Calculated properties

crystal, space group, functional, result
Hf4C3Sb, P63/mmc, r²SCAN, rms Fermi velocity 7.05 10⁵ m/s; plasma frequency along the a axis 4.90 eV; plasma frequency along the b axis 4.90 eV; Drude plasma frequency for E ∥ c 2.75 eV
ordered NiGe0.75Si0.25, P2_1/m, r²SCAN, rms Fermi velocity 6.91 10⁵ m/s; plasma frequency along the a axis 5.32 eV; plasma frequency along the b axis 5.26 eV; Drude plasma frequency for E ∥ c 4.63 eV
Au3Pd4, Immm, r²SCAN, rms Fermi velocity 4.18 10⁵ m/s; plasma frequency along the a axis 5.81 eV; plasma frequency along the b axis 5.53 eV; Drude plasma frequency for E ∥ c 4.71 eV
Ti3C2N, Immm, r²SCAN, rms Fermi velocity 6.59 10⁵ m/s; plasma frequency along the a axis 5.26 eV; plasma frequency along the b axis 5.68 eV; Drude plasma frequency for E ∥ c 5.09 eV
HfTi3N4, Cmmm, r²SCAN, rms Fermi velocity 6.61 10⁵ m/s; plasma frequency along the a axis 6.61 eV; plasma frequency along the b axis 6.85 eV; Drude plasma frequency for E ∥ c 6.95 eV
Sc3TaN4, Cmmm, r²SCAN, rms Fermi velocity 7.61 10⁵ m/s; plasma frequency along the a axis 5.15 eV; plasma frequency along the b axis 5.81 eV; Drude plasma frequency for E ∥ c 5.57 eV
Ru3Mo, P-6m2, r²SCAN, rms Fermi velocity 5.22 10⁵ m/s; plasma frequency along the a axis 7.35 eV; plasma frequency along the b axis 7.35 eV; Drude plasma frequency for E ∥ c 6.34 eV
Ta3SiN2, P63/mmc, r²SCAN, rms Fermi velocity 4.80 10⁵ m/s; plasma frequency along the a axis 5.04 eV; plasma frequency along the b axis 5.04 eV; Drude plasma frequency for E ∥ c 3.69 eV
Al3Sr, P6_3/mmc, r²SCAN, rms Fermi velocity 5.60 10⁵ m/s
Sc2AsSe, P63/mmc, r²SCAN, rms Fermi velocity 4.35 10⁵ m/s; plasma frequency along the a axis 4.19 eV; plasma frequency along the b axis 4.19 eV; Drude plasma frequency for E ∥ c 1.91 eV
alpha-manganese monoarsenide, -, r²SCAN, rms Fermi velocity 6.72 10⁵ m/s; plasma frequency along the a axis 4.95 eV; plasma frequency along the b axis 4.95 eV; Drude plasma frequency for E ∥ c 5.52 eV
Ta2Se3, P2_1/m, r²SCAN, rms Fermi velocity 2.92 10⁵ m/s; plasma frequency along the a axis 1.61 eV; plasma frequency along the b axis 2.77 eV; Drude plasma frequency for E ∥ c 1.41 eV